Calculated properties

Within LDA, Mg2PBr (R3m) is found to have a calculated Eg^dir of 0.238 eV.

In2SeS (#186) was studied in PBEsol+D3, where its minimum optical phonon frequency ω_min at the Γ point (imaginary modes negative) equals 23.47 cm⁻¹.

gallium aluminum phosphide (GaAl4P5) (#8) (+1% biaxial strain in the (001) plane) was studied in PBE+D3(BJ), where its calculated Eg^dir equals 1.976 eV.

Within LAK, nevskite (BiSe) (P-3m1) (remark: doubtful: it includes the strain energy of another functional's geometry) is found to have a formation energy per atom of -0.25 eV atom⁻¹. Experiment gives BiSe (P-3m1) a formation enthalpy of -0.228 eV/atom (298.15 K, solution calorimetry).

Within PET-OMAD-S (machine-learned potential), titanium molybdenum nitride (TiMo3N4) (#12) is found to have a Hill shear modulus of 200.4 GPa and an aggregate Young's modulus Y (VRH) of 497.5 GPa.

iridium oxide (IrO2) (#136) (-3% uniaxial strain along [110], other dimensions held) was studied in r2SCAN, where its average nearest-neighbour interatomic distance equals 1.935 Å, its shortest Ir–X distance (X in the first shell) equals 1.909 Å and its longest center-to-vertex distance in the Ir coordination polyhedron equals 1.992 Å.

VFeBi intermetallic (#216) was studied in AM05, where its K0 equals 157 GPa.

Within PBE, cubic barium titanate (#221) (+3.6% shear strain between [110] and [001]) (remark: doubtful) is found to have an orientationally averaged effective hole mass (harmonic average) of 1.261 m_e.